Simulation summary

[HISS] (11-20) PtNi2Cu3 surface (space group P3m1, trigonal), thickness t = 5.2 Å (remark: doubtful): work function = 4.4 eV
[DFT (r2SCAN)] (100) Fe4Pt2Pd2Ni surface (space group C2/m, monoclinic), thickness t = 16.1 Å: work function = 4.4 eV
[hybrid DFT (HSE06)] (110) ScZr4Cu surface (space group P4/mmm, tetragonal), thickness t = 4.5 Å: work function = 3.7 eV
[DFT (LDA)] (101) CuAl2-type dichromium boride surface, thickness t = 11.4 Å: work function = 4.6 eV; vs lab value: Cr2B (Fddd): work function = 2.46 eV (extrapolated to 0 K from linear high-temperature dependence)
[DFT-PBEsol] (100) TaNbIn surface (space group I4mm, tetragonal), thickness t = 5.2 Å: work function = 3.6 eV
[DFT-PBEsol] (100) Fe2NiB surface (space group Pnma, orthorhombic), thickness t = 7.9 Å: work function = 4.3 eV
[DFT (r2SCAN)] BaPd2Al5 (space group Immm), (010) surface, 7.3 Å film: work function = 3.5 eV
[DFT (LDA)] (100) GeSiC surface (space group I41md, tetragonal), thickness t = 10.0 Å: work function = 4.8 eV
[DFT (LDA)] WNiSi, (001)-oriented film, roughly 10 angstroms thick, using the ordered phase's crystallographic axes: work function = 4.6 eV
[DFT (r2SCAN)] TiMo2Al2, (100)-oriented film, roughly 10 angstroms thick, using the ordered phase's crystallographic axes: work function = 4.3 eV
[r²SCAN+rVV10] MgYTl, (10-10)-oriented film, ca. 13 Å thick: work function = 3.5 eV
[DFT (LDA)] SrAgP (space group P63/mmc), (11-20) surface, 6.5 Å film: work function = 4.0 eV
[DFT (r2SCAN)] WTi2O6, (10-10)-oriented film, roughly 13 angstroms thick, using the ordered phase's crystallographic axes (remark: doubtful): work function = 3.2 eV
[GAM] Ba2Ga3Si (space group P-6m2), (11-20) surface, 8.6 Å film: work function = 3.0 eV
[DFT (r2SCAN)] (010) Y6BiSe5 surface (space group C2/m, monoclinic), thickness t = 12.3 Å: work function = 2.7 eV
[DFT (r2SCAN)] (010) Ba3LaO4 surface (space group C2/m, monoclinic), thickness t = 9.4 Å: work function = 2.5 eV